- InGaZnO4 (P2/m), N on O's site next to W on In's site, Ga and Zn ordered in rows, charge +2, Cs symmetry, atom: the defect's N, with 1 W, 1 Ga and 2 In as neighbours: r²SCAN Einstein frequency along the stiffest axis (all other atoms fixed) 870 cm-1, single-atom vibrational frequency along the axis of intermediate stiffness with all other atoms frozen 411 cm-1, single-atom vibrational frequency in the softest direction with all other atoms frozen 377 cm-1
- (101)-oriented alpha-cristobalite SiO<sub>2</sub> with a silanol number of 4.9 OH/nm2 (all single silanols), reaction O-H* + SiH2(NHtBu)2 → O-SiH(NHtBu)2* + H2 (first ligand exchange), 1.63 nm² cell: r2SCAN+rVV10 (remark: not checked against measurements) ΔE<sub>ads</sub> of the pre-reaction complex (negative when bound) -1.23 eV, reaction energy from separated reactants to separated products -2.10 eV, reaction energy from isolated reactants to adsorbed products (before desorption) -2.14 eV, desorption energy of the gaseous byproduct 0.05 eV